Simulation summary

the reaction Ru(C6H6)(tmm)* → Ru(tmm)* + C6H6* on Ru(0001) precovered with 7.5 CO per nm², 1.59 nm² cell, tmm: trimethylenemethane; harmonic transition-state theory on optB88-vdW//rev-vdW-DF2 (remark: the same calculation in rev-vdW-DF2 missed its lab check on clean surfaces' barriers; any barrier to entering the layer is left out; DFT didn't follow the whole path; may be too fast, as any rise to the separated fragments isn't counted); log10 of the reaction probability per collision from the gas (300 °C, if the layer doesn't block it): 0.0
SiHCl3(ads) → SiHCl2(ads) + Cl(ads) on Si-terminated TaSi2(10-12) at an Cl precoverage of 7.9 nm⁻², in-plane cell area 1.53 nm²; harmonic transition-state theory on rev-vdW-DF2 (remark: this method missed its lab check on clean surfaces' barriers; the layer has a lower arrangement that the search missed; the surface itself rearranges; counts from the reactant's rearranged layer; the top may be too high, as its layer is in a higher form than the reactant's; may include a further rebuilding of the surface; may be too fast, as any rise to the separated fragments isn't counted); log10 of the reaction probability per collision from the gas (300 °C, if the layer doesn't block it): -17.7
reaction Al(CH3)3* → Al(CH3)2* + CH3* on Al/Sc-terminated Al3Sc(111) precovered with 2.5 (MeCp) per nm², in-plane cell area 2.03 nm²; harmonic transition-state theory on rev-vdW-DF2 (remark: this method missed its lab check on clean surfaces' barriers; the surface itself rearranges; the layer rearranges into a higher form than its reference, and a lower one may exist; may include a further rebuilding of the surface; any barrier to entering the layer is left out); log10 of the reaction probability per collision from the gas (300 °C, if the layer doesn't block it): -5.6
reaction Ni(dmap)2* → Ni(dmap)* + dmap* on Al/Ni-terminated NiAl(110) precovered with 1.8 CH3CH(CH2)CH3 per nm², 1.64 nm² cell, dmap: 1-dimethylamino-2-propoxide; harmonic transition-state theory on r2SCAN+rVV10//rev-vdW-DF2 (remark: the same calculation in rev-vdW-DF2 missed its lab check on clean surfaces' barriers; the path may rise further; any barrier to entering the layer is left out; only an estimate, as no saddle converged; may be too fast, as any rise to the separated fragments isn't counted; DFT didn't follow the whole path); log10 of the reaction probability per collision from the gas (300 °C, if the layer doesn't block it): 0.0
reaction Ti(CH3)2Cp2* → Ti(CH2)(CH3)Cp2* + H* on Si-terminated C54-TiSi2(111) precovered with 8.8 Si per nm², in-plane cell area 1.82 nm²; harmonic transition-state theory on optB88-vdW//rev-vdW-DF2 (remark: the same calculation in rev-vdW-DF2 missed its lab check on clean surfaces' barriers; the search may have missed a lower arrangement of the layer; only an estimate, as no saddle converged; may be too fast, as any rise to the separated fragments isn't counted); log10 of the reaction probability per collision from the gas (300 °C): -3.3
MoCl4* dissociation to MoCl3* + Cl* on NH/Mo(321) with 12.6 NH species/nm², in-plane cell area 1.11 nm²; harmonic transition-state theory on rev-vdW-DF2 (remark: this method missed its lab check on clean surfaces' barriers; any barrier to entering the layer is left out; may be too fast, as any rise to the separated fragments isn't counted); log10 of the reaction probability per collision from the gas (300 °C, if the layer doesn't block it): 0.0
the reaction CH3CH2OH* → CH3CHOH* + H* on Ir(111) precovered with 2.9 PF3 per nm², 1.03 nm² cell; harmonic transition-state theory on r2SCAN+rVV10//rev-vdW-DF2 (remark: the same calculation in rev-vdW-DF2 missed its lab check on clean surfaces' barriers; any barrier to entering the layer is left out); log10 of the reaction probability per collision from the gas (300 °C, if the layer doesn't block it): -0.4
reaction HCOOH* → HCO* + OH* on Rh(111) precovered with 1.3 hfac per nm², 1.57 nm² cell, hfac: hexafluoroacetylacetonate; harmonic transition-state theory on RPBE//rev-vdW-DF2 (remark: the barrier may be too high, as the path starts above the reactants' lowest state; any barrier to entering the layer is left out); log10 of the reaction probability per collision from the gas (300 °C, if the layer doesn't block it): -11.4
the reaction Si2H6* → 2 SiH3* on Ni/Si-terminated NiSi(111) precovered with 8.6 CO per nm², 1.16 nm² cell; harmonic transition-state theory on r2SCAN+rVV10//rev-vdW-DF2 (remark: the same calculation in rev-vdW-DF2 missed its lab check on clean surfaces' barriers; the saddle has no imaginary mode on a rigid slab; the surface itself rearranges; the layer rearranges into a higher form than its reference, and a lower one may exist; DFT didn't follow the whole path); log10 of the reaction probability per collision from the gas (300 °C, if the layer doesn't block it): -19.3
reaction Al(CH3CH(CH2)CH3)3* → Al(CH3CH(CH2)CH3)2* + CH3CH(CH2)CH3* on Al-terminated θ-CuAl2(001) precovered with 1.6 hfac per nm², 1.83 nm² cell, hfac: hexafluoroacetylacetonate; harmonic transition-state theory on RPBE//rev-vdW-DF2 (remark: the barrier may be far too high, as the top wasn't joined to the reactant; no saddle, as the path falls straight to the products; may be too fast, as any rise to the separated fragments isn't counted); log10 of the reaction probability per collision from the gas (300 °C, if the layer doesn't block it): -34.0
elementary step Si2Cl6* → 2 SiCl3* on a tetragonal MoSi2(112) slab with Si termination and 4.8 I/nm² preadsorbed, in-plane cell area 1.24 nm²; harmonic transition-state theory on RPBE//rev-vdW-DF2 (remark: the barrier may be too high, as the path starts above the reactants' lowest state; the surface itself rearranges; the layer rearranges into a higher form than its reference, and a lower one may exist; may be too fast, as any rise to the separated fragments isn't counted); log10 of the reaction probability per collision from the gas (300 °C, if the layer doesn't block it): -53.8
Al(CH3)3(ads) → Al(CH3)2(ads) + CH3(ads) on Al3Ti(110) (Al termination, Br precoverage 8.6 nm⁻²), in-plane cell area 1.4 nm²; harmonic transition-state theory on optB88-vdW//rev-vdW-DF2 (remark: the same calculation in rev-vdW-DF2 missed its lab check on clean surfaces' barriers; the layer has a lower arrangement that the search missed; the surface itself rearranges; counts from the reactant's rearranged layer; the top may be too high, as its layer is in a higher form than the reactant's; may include a further rebuilding of the surface; any barrier to entering the layer is left out); log10 of the reaction probability per collision from the gas (300 °C, if the layer doesn't block it): -8.1